DFT results

We ran PET-OMat-S (machine-learned potential) on manganese replacing cobalt (next to 3 Ga and 6 Zr) in hexagonal Ga4Co2Zr3 (P-6) (1 in 6) and found that its substitution energy E_sub is 0.7 eV. We ran SG4 on magnesium replacing silver (next to 10 Ag and 2 Pd) in trigonal Ag7Pd2 (P-31m) (1 in 21) and found that its substitution energy E_sub is -0.7 eV. We ran r²SCAN+SOC on Sn substituting for Si in NiSi (Pmmn) (1 in 16) (remark: doubtful: it includes the strain energy of another functional's geometry) and found that its substitution energy E_sub is 1.9 eV. When tellurium replacing sulfur (site 2 of 3) in triclinic ordered WS1.5Se0.5 (P1) (1 in 18) is calculated with r²SCAN+D3(BJ), the substitution energy E_sub is 1.5 eV. We ran PBEsol on cadmium replacing antimony in orthorhombic SnNi2Sb (Pmmn) (1 in 8) and found that its substitution energy E_sub is 0.9 eV. When Ag substituting for Pt (next to 8 Cu and 4 Pt) in Pt5PdCu6 (P2/m) (1 in 10) is calculated with GAM (remark: doubtful: it includes the strain energy of another functional's geometry), the substitution energy E_sub is 0.4 eV. We ran BLYP on Hg substituting for In in Ti3Ir4In (P4/mmm) (1 in 4) (remark: doubtful: it includes the strain energy of another functional's geometry) and found that its substitution energy E_sub is 0.5 eV. We ran TM on Sn substituting for Al (next to 8 Al, 2 Cu and 2 Ti) in TiAgCuAl9 (P4mm) (1 in 36) (remark: doubtful: it includes the strain energy of another functional's geometry) and found that its substitution energy E_sub is 1.3 eV. We ran HSE06 on cadmium replacing indium in hexagonal InZr5 (P-62m) (1 in 6) and found that its substitution energy E_sub is 0.8 eV. We ran PET-OMat-S (machine-learned potential) on chromium replacing molybdenum in D019 Ir3Mo (1 in 6) and found that its substitution energy E_sub is 0.5 eV. We ran r²SCAN+SOC on phosphorus replacing carbon in rhombohedral GaTi6C (R-3) (1 in 4) and found that its substitution energy E_sub is 1.0 eV. When Au substituting for Ag in Ca2AgIn (Fm-3m) (1 in 8) is calculated with PET-OMAD-S (machine-learned potential), the substitution energy E_sub is -0.8 eV. When tin replacing magnesium (12-fold site) in tetragonal Al2Mg6Ba (P4/mmm) (1 in 48) is calculated with HSE06, the substitution energy E_sub is -0.6 eV. We ran PET-OMAD-S (machine-learned potential) on scandium replacing molybdenum (site 2 of 2) in orthorhombic Mo2TiWS8 (Pmm2) (1 in 4) (remark: doubtful: it includes the strain energy of another functional's geometry) and found that its substitution energy E_sub is -0.3 eV. When Ba substituting for Sr (8-fold site) in Sr3SiO5 (I4/mcm) (1 in 12) is calculated with PBEsol, the substitution energy E_sub is 0.5 eV. When cadmium replacing indium in CuAu-ordered InCuS2 (P-4m2) (1 in 8) is calculated with HSE06 (remark: doubtful: it includes the strain energy of another functional's geometry), the substitution energy E_sub is 1.0 eV. When selenium replacing sulfur in hexagonal Zr3N2S (P6_3/mmc) (1 in 6) is calculated with HSE06, the substitution energy E_sub is 0.9 eV. When lead replacing barium in orthorhombic ZrSc2BaO6 (Pmn2_1) (1 in 4) is calculated with r2SCAN, the substitution energy E_sub is 3.9 eV. We ran r2SCAN on Ag substituting for Al in RuAl2 (Fddd) (1 in 16) and found that its substitution energy E_sub is 2.9 eV. When S substituting for As in CuZnAs (Cmc21) (1 in 8) is calculated with LDA (remark: doubtful: it includes the strain energy of another functional's geometry), the substitution energy E_sub is -0.3 eV. We ran r²SCAN+D3(BJ)-ATM on selenium replacing silicon (6-fold site) in benitoite-type BaSi4O9 (1 in 8) and found that its substitution energy E_sub is 8.7 eV. We ran PBEsol on Ir substituting for Rh in Rh2ZnGe (P4/mmm) (1 in 16) and found that its substitution energy E_sub is 0.6 eV. When cadmium replacing gallium in tetragonal Ga2AuZr (P4/mmm) (1 in 16) is calculated with rev-vdW-DF2 (remark: doubtful: it includes the strain energy of another functional's geometry), the substitution energy E_sub is 0.6 eV. When lead replacing tin in kesterite SnCu2BeSe4 (1 in 4) is calculated with r2SCAN, the substitution energy E_sub is 0.6 eV. When Pt substituting for Ti (6-fold site) in TiO (P-62m) (1 in 18) is calculated with r²SCAN+rVV10 (remark: doubtful: it includes the strain energy of another functional's geometry), the substitution energy E_sub is 6.7 eV. We ran PBEsol+D3(BJ) on S substituting for Te in Na3TeF (Pm-3m) (1 in 8) and found that its substitution energy E_sub is -0.4 eV. We ran PET-OMat-S (machine-learned potential) on vanadium replacing chromium in rhombohedral Cr3C2 (R-3c) (1 in 24) and found that its substitution energy E_sub is -0.7 eV. When lead replacing indium in cubic InRhFeHf (F-43m) (1 in 8) is calculated with PBEsol, the substitution energy E_sub is 1.0 eV. When germanium replacing aluminum (next to 2 Al, 4 B and 8 Ru) in tetragonal Al3Ru4B2 (P4/mmm) (1 in 12) is calculated with PET-OMat-S (machine-learned potential), the substitution energy E_sub is 2.1 eV. We ran N12 on F substituting for O (next to 2 Al and 1 Pt) in PtAlO4 (I41md) (1 in 16) (remark: doubtful: it includes the strain energy of another functional's geometry) and found that its substitution energy E_sub is -1.8 eV. We ran LDA on Cs substituting for K in KHO (P21/c) (1 in 24) (remark: doubtful: it includes the strain energy of another functional's geometry) and found that its substitution energy E_sub is 0.4 eV. When silicon replacing indium in rhombohedral Ga2InLa4 (R-3m) (1 in 4) is calculated with PBEsol, the substitution energy E_sub is -0.1 eV.